| Formula | Symmetry | System | Theory | Remark | Result |
|---|---|---|---|---|---|
| monoclinic ordered AlTa$_{0.5}$Nb$_{0.5}$O$_{4}$ | Cm | - | SevenNet-l3i5+D3(BJ) (machine-learned potential) | - | volume 12.0 Å^3/atom |
| triclinic Ti$_{6}$Cr$_{2}$C$_{3}$N$_{5}$ | P1 | neutral Ti-site vacancy (site 1 of 6), 32-atom cell, from the pure elements | vdW-DF2 | doubtful: it includes the strain energy of another functional's geometry | energy of formation 4.38 eV |
| monoclinic ordered In$_{0.5}$Ga$_{0.5}$P$_{0.75}$As$_{0.25}$(010) slab | Cm | 10.1 Å film | r2SCAN+D3(BJ) | - | γ$_{surf}$ 0.77 J/m2 |
| tetragonal Mg$_{8}$Ga | I4/mmm | - | DFT (r2SCAN) | - | unit cell dimension a 9.396 Å; lattice parameter c 4.390 Å |
| AgP2BiS6 | P-1 | Zr substituting for Bi, 1 in 4 | r2SCAN+D3(BJ) | - | net spin magnetization integrated over the cell 1 Bohr magnetons; highest spin magnetic moment among all atomic sites 0.517 Bohr magnetons |
| orthorhombic Ca$_{2}$PdCuAl$_{4}$ | Amm2 | - | MACE-MPA-0 (machine-learned potential) | - | compression modulus 57 GPa |
| hexagonal MgPtSn(10$\bar{1}$0) slab | P$\bar{6}$2m | 17.2 Å film | DFT (r2SCAN) | - | γ$_{surf}$ 1.18 J/m2 |
| α-Sn | Fd-3m | Te substituting for Sn, 1 in 32 | optB86b-vdW | - | substitutional energy 0.80 eV |